Computed values

We ran r2SCAN+SOC on a Cu dopant on a Zn site (9-fold site) in triclinic Ca3PtZn3 in P-1, #2 (1 in every 12 substituted) and found that its near-Fermi-level density of states (DOS, window half-width ≈ 0.4 eV) is 0.550 states/eV per atom.
When Sc2PtSn in P4/mmm is calculated with PET-OMAD-S (machine-learned potential), the Hill shear modulus is 29.81 GPa, the Hill-averaged Young's modulus is 80.50 GPa, the elastic tensor component C11 is 121.8 GPa, the elastic tensor component C12 is 65.77 GPa, the elastic tensor component C13 is 78.66 GPa and the elastic tensor component C33 is 117.6 GPa.
We ran r2SCAN+SOC on a neutral La-on-Au antisite in LaAuAl in Imm2 (24-atom cell, from the pure elements) (remark: doubtful: it includes the strain energy of another functional's geometry) and found that its defect formation enthalpy ΔHf is 2.8 eV.
We ran r2SCAN+D3(BJ) on a neutral S-site vacancy (site 3 of 5) in trigonal ordered SnS1.25Te0.75 in P3m1, #156 (cell size N_atoms = 36) and found that its near-Fermi-level density of states (DOS, window half-width ≈ 0.4 eV) is 0.413 states/eV per atom.
We ran HISS on neutral Pd on the S site in cubic PdPS in P2_13, #198 (cell size N_atoms = 24) and found that its near-Fermi-level density of states (DOS, window half-width ≈ 0.4 eV) is 0.341 states/eV per atom.
We ran PBEsol on tetragonal BaMgBiH (101) in P4/nmm, #129 (film thickness 8.4 Å) and found that its electron affinity is 3.4 eV.
We ran TPSS on hexagonal Sc3Ti3FeBi2 in P-62m, #189 and found that its enthalpy of formation is -0.4 eV/atom.
We ran HSE06 on MnPd3Al4 in P4/mmm and found that its near-Fermi-level density of states (DOS, window half-width ≈ 0.2 eV) is 0.285 states/eV per atom, its spin polarisation of the electronic states near the Fermi level is -12.00 % and its largest single-site spin moment (m_max) is 3.504 Bohr magnetons.
We ran MACE-MPA-0 (machine-learned potential) on hexagonal Sc4ZnC2Bi in P-6m2, #187 and found that its enthalpy of formation is -0.6 eV/atom.
We ran PBEsol on a neutral Ru-site vacancy in tetragonal YRu2GeP in I4mm, #107 (cell size N_atoms = 25) and found that its near-Fermi-level density of states (DOS, window half-width ≈ 0.4 eV) is 0.459 states/eV per atom.
We ran r2SCAN on a Cu dopant on a Ru site in tetragonal Ru2Al3 in I4/mmm, #139 (1 in every 10 substituted) and found that its unit-cell edge length a is 3.067 angstrom, its lattice constant c is 14.37 angstrom, its doped-site bond distance d_avg, averaged over the 14 nearest neighbours is 2.790 angstrom and its volume change per atom is 0.045 %.
When tetragonal Y2Sc2Ge2N (100) in I4/mmm, #139 (film thickness 10.6 Å) is calculated with r2SCAN, the near-Fermi-level density of states (DOS, window half-width ≈ 0.2 eV) is 0.468 states/eV per atom.
We ran HSE06 on the (110) surface of IrCuO4 in I41md (6.6 Å film) (remark: doubtful: it includes the strain energy of another functional's geometry) and found that its surface energy σ is 1.1 J m-2.
We ran HSE06 on tetragonal HfNb2VC4 in I4/mmm, #139 and found that its computed bandgap energy is 0.0 eV.
We ran HSE06 on a Hf dopant on a Zn site in tetragonal Cu2ZnSnS4 in I-42m, #121 (1 in every 4 substituted) and found that its computed widest band gap in the vicinity of the Fermi level is 0.429 eV and its computed gap between the highest occupied and lowest unoccupied levels is 0.000 eV.
We ran SOGGA11 on rhombohedral TiAgAl3 in R3m, #160 and found that its near-Fermi-level density of states (DOS, window half-width ≈ 0.4 eV) is 0.573 states/eV per atom.
When tetragonal Nb8Ir (110) in I4/mmm, #139 (film thickness 20.5 Å) is calculated with r2SCAN, the average distance from each atom to its closest neighbor is 2.785 angstrom, the film thickness (nucleus to nucleus) is 18.27 angstrom and the minimum distance between any two atoms is 2.733 angstrom.
When monoclinic Zr2RhAu6 in C2/m, #12 is calculated with r2SCAN, the cell volume per atom is 18 A^3/atom.
When AlIn2N2Sb in Cm is calculated with r2SCAN, the ΘD (elastic) is 321.3 K.
When monoclinic Y3Cu4Si2 (001) in C2/m, #12 (film thickness 15.3 Å) is calculated with HSE06 (remark: doubtful: it includes the strain energy of another functional's geometry), the surface energy σ is 1.2 J m-2.
We ran r2SCAN+SOC on a neutral In-site vacancy (next to 4 Sb) in orthorhombic In3Ga3PSb5 in Pmm2, #25 (supercell size: 24 atoms, reference: pure elements) (remark: doubtful: it includes the strain energy of another functional's geometry) and found that its defect formation enthalpy ΔHf is 2.5 eV.
We ran HSE06 on a N dopant on a C site (site 2 of 2) in monoclinic Lu4B3C4 in P2/m, #10 (1 in every 16 substituted) (remark: doubtful: the cells may differ in a second way, such as a distortion that only some of them made, so their differences needn't come from the stated change) and found that its substitution energy E_sub is -2.3 eV.
We ran TM on tetragonal Hf2Au3 (100) in P4/nmm, #129 (film thickness 3.5 Å) (remark: doubtful: it includes the strain energy of another functional's geometry) and found that its surface energy σ is 2.1 J m-2.
When a neutral Sb vacancy (site 3 of 4) in Zr3Pd4Sb4 in P1 (33-atom cell, from the pure elements) is calculated with r2SCAN+SOC (remark: doubtful: it includes the strain energy of another functional's geometry), the defect formation enthalpy ΔHf is 3.0 eV.